Calculations on uranyl molybdate (space group P$\bar{1}$) with r2SCAN+rVV10 yield a density of 6.10 g/cm³ and a cohesive energy of 6.28 eV/atom.